Simulation summary

When monoclinic K₃TbCl₆ (P2₁/c) is calculated with DFT-r2SCAN, the formation energy is -2.45 eV per atom.
When tetragonal Cu₂InBS₄ (I4̄) is calculated with DFT-HSE06, the formation energy is -0.53 eV per atom.
When tetragonal TaWN (P4/nmm) is calculated with r²SCAN+rVV10, the formation energy is -0.88 eV per atom.
We ran DFT-r2SCAN on tetragonal calcium ferrate(VI) (I4₁/a) and found that its formation energy is -1.80 eV per atom.
When tetragonal LaAuTl₂ (I4/mmm) is calculated with DFT-r2SCAN, the formation energy is -0.55 eV per atom.
When trigonal Tl₂SnP₂S₆ (P3̄m1) is calculated with r²SCAN+rVV10, the formation energy is -0.44 eV per atom.
We ran r²SCANh on monoclinic Ga₃BN₄ (Cm) and found that its formation energy is -0.58 eV per atom.
When monoclinic TlYP₂Se₆ (P2₁) is calculated with r²SCAN+rVV10, the formation energy is -0.76 eV per atom.
When ferroelectric sodium nitrite (NSP calculation) is calculated with r²SCAN+U, the formation energy is -1.01 eV per atom. In the lab, NaNO2 (orthorhombic, Imm2) shows a formation enthalpy of -359 kJ/mol (298 K).
When Sc2S3 (Fddd) is calculated with r²SCAN+rVV10, the formation energy is -2.21 eV per atom. Experimentally, it has a formation enthalpy of -1171.5 kJ/mol (298 K).
When Ni3RhGa4 (P4/mmm) is calculated with DFT-PBEsol, the formation energy is -0.47 eV per atom.
When CaFe2O4-type BaLa₂O₄ is calculated with DFT-HSE06, the formation energy is -3.25 eV per atom.
When Ca3Al2O6 (I4/mmm) is calculated with PBE0, the formation energy is -3.08 eV per atom. When Ca3Al2O6 (Pa-3) is measured, the formation enthalpy is -3600 kJ/mol (298 K).
When monoclinic zinc oxysulfate (P2₁/m) is calculated with DFT-r2SCAN, the formation energy is -1.57 eV per atom. When Zn3O(SO4)2 (phase not stated) is measured, the formation enthalpy is -2320.4 kJ/mol (298 K).
When tetragonal Hf₅Cu₃ (P4/mmm) is calculated with DFT-r2SCAN, the formation energy is -0.13 eV per atom.
When rhombohedral Ba₅Al₉ (R3̄m) is calculated with DFT-r2SCAN, the formation energy is -0.28 eV per atom.